First-principles data

| Compound | Symmetry | Method | Hole mass (harmonic mean over directions) [m_e] | Shear modulus (Hill average) [GPa] | Young's modulus (Hill average) [GPa] | Elastic constant C11 [GPa] | Elastic constant C12 [GPa] |
|---|---|---|---|---|---|---|---|
| In2AlGaO6 | R3 | PBE | 1.756 | 79.18 | 204.3 | 320.2 | 142.1 |